Crystal  System  Theory  Remark  Lasting change in total energy on going from the undisturbed target and free incident particle to the relaxed target plus any departed particles at rest [eV]
mixed H/F-terminated Si(111) obtained by exchanging 7.8 H per nm² for F on the fully H-capped top Si atoms  one impact of a neutral 25 eV Ar atom, normal incidence, impact parameter 1.72 Å to F (1.6 Å above the top) and 1.72 Å to Si (at the top), slab at 0 K  RPBE on r²SCAN geometries  not checked against measurements; the slab is thin for this impact; one trajectory, not a mean  6.90